Simulation summary

| formula | case | theory | remark | O K-edge XANES onset energy at σ = 0.25 Mb [eV] | intensity-weighted mean energy of the O K-edge absorption (528–548 eV) [eV] | O K-edge XAS peak position (1st of 3 peaks) [eV] | O K-edge absorption peak energy (2nd of 3 peaks) [eV] | O K-edge XANES peak position (peak 3 of 3) [eV] |
|---|---|---|---|---|---|---|---|---|
| amorphous InGaZnO4 generated with a cooling rate of 270 K/ps | O atom (neighbours Ga at 1.86 Å (which has 4 O), Zn at 2.05 Å (4 O), In at 2.18 Å (6 O), In at 2.36 Å (6 O); 2.58 Å from the defect) at an O vacancy (charge 0; the missing O was bonded to 1 In, 2 Ga and 1 Zn; nearest metals In at 1.2 Å, Ga at 1.7 Å, Ga at 2.3 Å, Zn at 2.6 Å and In at 3.6 Å), smeared by 1 eV, energy axis anchored to the peak position measured for ZnO | LAK with a full core hole on r2SCAN geometries | such values missed their lab check; a learned potential made the glass | 532.16 | 538.30 | 534.1 | 537.2 | 540.0 |